Calculated properties

With AM05, we obtain for ZrV2O6 (Cm) (spins parallel) a calculated band gap Eg of 0.00 eV.
Calculations on ordered Ga4.5In1.5N (P-3m1) with WC yield a calculated band gap Eg of 0.00 eV.